DFT results

trigonal Ca2LaSe3 (space group P-3m1, no. 164), neutral La_Ca defect, 24-atom cell / r2SCAN / mean outward displacement of first-shell atoms from the defect site: 0.049 Å / max. displacement of host atoms: 0.088 Å
Ti3Mo2, film with its surfaces parallel to the (0001) planes, about 9 Å thick ({111} on the underlying cubic axes), with V for the outermost Ti / LDA / electronic density of states near the Fermi level (within about 0.2 eV): 1.483 states/eV per atom / max. atomic spin moment ms: 0.000 μ_B / spin polarization near the Fermi level: -2.23 %
B11 TiAg (space group P4/nmm, no. 129), Co_Ag defect, 1 in 16 / mBEEF (remark: doubtful: it includes the strain energy of another functional's geometry) / ΔE_sub: 0.79 eV
hexagonal BaZnGa (space group P63/mmc, no. 194), (11-20) surface, 6.5 Å film / r2SCAN / average distance from each atom to its closest neighbor: 2.802 Å / slab thickness between the outermost nuclei: 4.487 Å / closest atom–atom distance: 2.413 Å
monoclinic Ag2AlTe3 (space group Cc, no. 9), (010) surface, 19.9 Å film / r2SCAN / work function φ: 5.56 eV
trigonal Cu2Al3 (space group P-3m1, no. 164), Sn_Cu defect, 1 in 12 / LDA (remark: doubtful: it includes the strain energy of another functional's geometry) / ΔE_sub: 2.71 eV
CaCo2P2, (100) film, about 8 Å thick (on the ordered crystal's own axes) / HSE06 / calculated energy gap: 0.00 eV
orthorhombic GaAl6P2As5 (space group Imm2, no. 44), neutral Al_i defect, 28-atom cell, from the pure elements / r2SCAN / formation energy: 3.39 eV
Rb2ZrBr6, film with its surfaces parallel to the (111) planes, about 12 Å thick (on the ordered crystal's own axes), with K for the outermost Rb / r2SCAN / CBM depth below vacuum: 3.58 eV
orthorhombic Cs2HgBr (space group Cmcm, no. 63), (001) surface, 5.2 Å film / PBEsol / electronic density of states near the Fermi level (within about 0.2 eV): 0.509 states/eV per atom
orthorhombic CsOsNO3 (space group Pnma, no. 62), Cl_O defect (3-fold site), 1 in 12 / GAM / total magnetization of the cell: 1 μ_B / max. atomic spin moment ms: 0.505 μ_B
orthorhombic Cs2RuF2IBr3 (space group Fmm2, no. 42) / SevenNet-0 (machine-learned potential) (remark: doubtful: it relaxed to a cell whose proportions differ from the given one's by over 8%) / frequency of the highest optical mode at Γ in the computed cell: 528.1 cm^-1 / enthalpy of mixing ΔH_mix from the I4/mmm end members Cs2RuF2Br4 and Cs2RuF2I4: -2.694 meV atom⁻¹
Ti6CN2O3 (space group C2/m), (100) surface, 12.8 Å film / HSE06 (remark: doubtful: it includes the strain energy of another functional's geometry) / surface energy: 1.45 J m-2
MgSnSi2O6 (space group C2/c) / HSE06 / a-axis lattice constant: 10.69 Å / lattice constant b: 9.736 Å / c-axis lattice parameter: 5.450 Å
tetragonal MgFe4Sn6 (space group I-42m, no. 121) / BEEF-vdW / total magnetic moment per atom: 0.60 μ_B/atom
TiPtAuCu (space group I-4m2), (100) surface, 7.8 Å film / r2SCAN+SOC / work function φ: 5.04 eV
HfPt4S2Se8, ultrathin sheet / PBEsol / ionization energy: 5.34 eV
orthorhombic TiCoCu2 (space group Fmmm, no. 69) / r2SCAN / θD from elastic constants: 422.5 K
Na3TaS4 (space group I-42m), Ru substituting for Ta, 1 in 5 / BEEF-vdW / calculated HOMO-LUMO gap: 0.070 eV
Mg2Ga (space group R32) / MACE-MPA-0 (machine-learned potential) / formation energy: -0.07 eV per atom; vs experiment: Mg2Ga (P-62c): formation enthalpy -35.1 kJ/mol, or -0.12126 eV/atom (referred to solid Mg and solid Ga)
TaCuZn2 (space group Cmmm) / PBEsol / θD from elastic constants: 340.0 K
orthorhombic SnIn2GeP4 (space group Fmm2, no. 42) / r2SCAN / electronic density of states near the Fermi level (within about 0.4 eV): 0.127 states/eV per atom
rhombohedral Pb2STe (space group R-3m, no. 166) / r2SCAN / a-axis lattice constant: 4.422 Å / c-axis lattice parameter: 43.26 Å
monoclinic PbGe4O9 (lead tetragermanate) (space group C2, no. 5), neutral V_O defect (site 5 of 5), 28-atom cell / GW (G₀W₀@PBEsol) / calculated largest gap near EF: 4.093 eV / calculated HOMO-LUMO gap: 4.093 eV